Computed values

We ran HISS on the LaYGe$_3$ (001) surface (Cmcm) (film thickness 8.0 Å) (remark: doubtful: it includes the strain energy of another functional's geometry) and found that its specific surface energy is 0.92 J/m².

When the TaMoB (001) surface (Cmcm) (film thickness 7.9 Å) is calculated with DFT-PBEsol, the calculated band gap is 0.00 eV.

We ran BLYP on the Cd$_{\mathrm{Mg}}$ defect in Mg$_4$IrCu (I422) (sublattice concentration 1/32) (remark: doubtful: it includes the strain energy of another functional's geometry) and found that its substitution energy is 0.40 eV.

We ran HLE17 on the Sb$_{\mathrm{Cu}}^{0}$ defect in PdCu$_4$Sb (F-43m) (24-atom supercell) and found that its N(E) within ~0.4 eV of E$_F$ is 0.254 states/eV per atom.

We ran DFT-HSE06 on the CoNi$_2$Au$_3$Sn$_6$ (100) surface (C2/m) (film thickness 19.0 Å) (remark: doubtful: it includes the strain energy of another functional's geometry) and found that its specific surface energy is 1.18 J/m².

When HRhS2 (Pmn21) is calculated with HSE06+D3, the calculated E$_g$^dir is 1.700 eV.

When the K$_{\mathrm{Ba}}$ defect (9-fold site) in Ba$_3$SrPt$_2$O$_9$ (P-3m1) (sublattice concentration 1/6) is calculated with DFT-PBEsol, the N(E) within ~0.4 eV of E$_F$ is 0.658 states/eV per atom.

We ran optB88-vdW on the Pb$_{\mathrm{In}}$ defect (site 1 of 2) in ordered In$_{0.5}$Al$_{0.5}$P (Aem2) (sublattice concentration 1/8) (remark: doubtful: it includes the strain energy of another functional's geometry) and found that its substitution energy is 1.43 eV.